Simulation summary

r2SCAN + Landauer transport run on O-decorated Σ13(431)/[1̄11] STGB in bcc-Mo, interstitial solute, 0.99×10¹⁴ atoms/cm² (remark: this method missed its lab check on pure metals' clean boundaries; may not be converged) finished: impurity-induced excess boundary resistance (resistance × area) = 0.012 fΩ m², resistance-area product = 0.822 fΩ m², average reflection probability R = 49.4 %, Landauer conductance per unit cross-sectional area = 0.6003 ×10¹⁵ S/m²